First-principles data

At the r2SCAN+rVV10 level, SrAu2GeSe2S2 (C2) (remark: has imaginary modes) shows a lowest phonon frequency ω_min (imaginary shown as negative) of -37 1/cm, a maximum phonon wavenumber of 376 1/cm and a frequency of the uppermost LO branch as q → 0 of 376 1/cm.
According to r2SCAN+rVV10, BaLaMnSe₄ (Cmcm) (remark: has imaginary modes) has a lowest phonon frequency ω_min (imaginary shown as negative) of -65 1/cm.
At the r²SCAN level, MgAu2O4 (I41/a) (remark: has imaginary modes) shows a lowest phonon frequency ω_min (imaginary shown as negative) of -75 1/cm, a maximum phonon wavenumber of 675 1/cm and a frequency of the uppermost LO branch as q → 0 of 675 1/cm.
According to r²SCAN, BaO₃Ti (Amm2) (remark: has imaginary modes) has a lowest phonon frequency ω_min (imaginary shown as negative) of -74 1/cm, a maximum phonon wavenumber of 782 1/cm and a frequency of the uppermost LO branch as q → 0 of 720 1/cm.
According to r²SCAN, AFI-type O₂Si (remark: has imaginary modes) has a lowest phonon frequency ω_min (imaginary shown as negative) of -66 1/cm, a maximum phonon wavenumber of 1273 1/cm and a frequency of the uppermost LO branch as q → 0 of 1273 1/cm.
At the r2SCAN+rVV10 level, AuBaLaSeTe₂ (Cmcm) (remark: has imaginary modes) shows a lowest phonon frequency ω_min (imaginary shown as negative) of -13 1/cm, a maximum phonon wavenumber of 179 1/cm and a frequency of the uppermost LO branch as q → 0 of 179 1/cm.
At the r2SCAN+rVV10 level, BiSe₃Te (P2₁/m) (remark: has imaginary modes) shows a lowest phonon frequency ω_min (imaginary shown as negative) of -80 1/cm and a maximum phonon wavenumber of 240 1/cm.
According to r2SCAN+rVV10, tetragonal Cl₆K₂Sn (remark: has imaginary modes) has a lowest phonon frequency ω_min (imaginary shown as negative) of -22 1/cm, a maximum phonon wavenumber of 339 1/cm and a frequency of the uppermost LO branch as q → 0 of 338 1/cm.